First-principles data

* gaseous Si(iPr)F3⁻, doublet, anion of: trifluoro(isopropyl)silane: ωB97X-D3(BJ) (remark: the ion is at best metastable) largest F–Si–F bond angle 163 °